| Crystal | Space group | Method | Result |
|---|---|---|---|
| Cs₅AtBr₄ | Immm | r2SCAN+rVV10 | atomic volume 49.6 Å³ per atom |
| francium thallium chromium fluoride Fr₂TlCrF₆ | Fm3̄m | r2SCAN + SOC | spin-only magnetisation 0.18 T |